Calculated properties

HSE06 gives ordered BiPTe0.5S0.5 (space group Pmn2_1) (remark: doubtful: it includes the strain energy of another functional's geometry) a mixing energy relative to BiPTe and BiPS in the Pnma structure of 18.92 meV/atom.